monoclinic Zn7Se2S4Te in Cm by DD-PBE0 -> calculated band gap E_g 1.9 eV
tetragonal AgBS2 in I-42d, -3% biaxial strain in the (001) plane by DFT-HSE06 -> calculated band gap E_g 3.0 eV